DFT results

Calculations on non-crystalline Zn₀.₆₄Zr₀.₂₅Ga₀.₁₁Ox with r2SCAN meta-GGA (remark: a learned potential made the glass) yield a total dielectric constant (electronic + ionic) of 16.6.

Calculations on non-crystalline titanium hafnium oxide (Hf/(Ti+Hf) = 0.09) with r2SCAN+rVV10 (remark: a learned potential made the glass) yield a volumetric mass density of 4.452 g/cc, an elastic modulus (E) of 118 GPa, an average cation CN of 5.80, an avg. bond length of 1.959 Å and a formation energy E_f of -3.33 eV/atom.